Calculated properties

- TiSSe, 2D form: DFT (LDA) mean density of states in a window of roughly ±0.4 eV centred on E_F 0.271 states/eV per atom
- MoTaSe₄, 2D form: DFT (LDA) mean density of states in a window of roughly ±0.4 eV centred on E_F 0.568 states/eV per atom
- beta-MoTe₂: DFT (LDA) mean density of states in a window of roughly ±0.4 eV centred on E_F 0.375 states/eV per atom
- Ni₃TiAs₄ [P3̄m1]: DFT-PBEsol mean density of states in a window of roughly ±0.4 eV centred on E_F 0.501 states/eV per atom
- TiMoS4 [P-6m2], Sc substituting for Ti, 1 in 4: DFT (LDA) mean density of states in a window of roughly ±0.4 eV centred on E_F 0.190 states/eV per atom
- GaInNAs [P3m1], neutral Ga vacancy (V_Ga), supercell of 36 atoms: DFT-PBEsol mean density of states in a window of roughly ±0.4 eV centred on E_F 0.161 states/eV per atom
- WGeSi [Cm], Sb-on-Ge substitution (Sb_Ge) (site 3 of 5), Sb doping level: 6.67%: DFT-PBE mean density of states in a window of roughly ±0.4 eV centred on E_F 0.217 states/eV per atom
- Pt₃IrGeSi₃ [Pm], Ga-on-Pt substitution (Ga_Pt) (next to 1 Ge, 2 Ir, 2 Pt and 5 Si), Ga doping level: 16.7%: revPBE mean density of states in a window of roughly ±0.4 eV centred on E_F 0.288 states/eV per atom
- PdAu [R-3m]: DFT-PBEsol (remark: doubtful) mean density of states in a window of roughly ±0.4 eV centred on E_F 0.653 states/eV per atom
- GaHf₂Sb₃ [P4̄m2]: DFT-r2SCAN mean density of states in a window of roughly ±0.4 eV centred on E_F 0.352 states/eV per atom
- CrTiC₂ [R3̄m], Ta-on-Ti substitution (Ta_Ti), 1 of 7 replaced: DFT-r2SCAN mean density of states in a window of roughly ±0.4 eV centred on E_F 0.495 states/eV per atom
- CrV [Pm3̄m], Pt-on-Cr substitution (Pt_Cr), 1 of 16 replaced: PW91 mean density of states in a window of roughly ±0.4 eV centred on E_F 0.785 states/eV per atom
- ScNi [P4/mmm], Pt-on-Ni substitution (Pt_Ni), 25% Pt-doped, under +3% (001) epitaxial strain: DFT-PBEsol mean density of states in a window of roughly ±0.4 eV centred on E_F 0.697 states/eV per atom
- PbIn₈La₃ [Pmmm]: DFT-r2SCAN (remark: doubtful) mean density of states in a window of roughly ±0.4 eV centred on E_F 0.396 states/eV per atom
- SrPd2PAs [P4mm]: DFT-r2SCAN mean density of states in a window of roughly ±0.4 eV centred on E_F 0.344 states/eV per atom
- SnSi₇C₆Ge₂ [Pm]: WC mean density of states in a window of roughly ±0.4 eV centred on E_F 0.111 states/eV per atom